Simulation summary

Crystal; Symmetry; System; Theory; Remark; Defect formation energy [eV]
Zn2SeTe; No. 160; neutral Te-on-Zn antisite (next to 1 Se and 3 Te), 28-atom cell, from the pure elements; HSE06; -; 3.46
AlAuHf; No. 216; neutral interstitial Hf, 48-atom cell, from the pure elements; SevenNet-l3i5 (machine-learned potential); -; 0.71
cubic K3Bi; Fm-3m; neutral Bi vacancy, 32-atom cell, K-rich; r2SCAN+rVV10; doubtful: it includes the strain energy of another functional's geometry; 1.28
Al7Ni5Ca; No. 44; neutral Ca-on-Al antisite (next to 5 Al, 2 Ca and 5 Ni), 26-atom cell, from the pure elements; MACE-MPA-0 (machine-learned potential); -; 2.37
TiAuAl2; P4/mmm; neutral Al vacancy, 32-atom cell, from the pure elements; SevenNet-l3i5 (machine-learned potential); -; 1.20
Fe8RuMo3; No. 156; neutral Fe vacancy (site 2 of 4), 36-atom cell, from the pure elements; PBEsol; -; 2.13
Hf4NbCN4; Cm; neutral O interstitial, 30-atom cell, from the pure elements; r2SCAN+rVV10; doubtful: it includes the strain energy of another functional's geometry; -1.07
Ti2CuSn; P4/mmm; neutral Sn-on-Ti antisite, 32-atom cell, from the pure elements; r2SCAN+SOC; -; 0.96